Calculated properties

According to DFT-r2SCAN, tetragonal nickel indium nitride Ni₄In₂N (space group I4/mmm) has a nearest neighbours (Ni–N) of 1.83 Å and a nearest neighbours (Ni–In) of 2.63 Å. According to r²SCAN+rVV10, triclinic C₁₆H₂₈N₆O₁₆U₂ (space group P1̄) has a nearest neighbours (N–H) of 1.02 Å, a nearest neighbours (H–C) of 1.09 Å, a nearest neighbours (N–O) of 1.21 Å, a nearest neighbours (C–O) of 1.25 Å, a nearest neighbours (O–O) of 1.43 Å and a nearest neighbours (U–O) of 1.79 Å.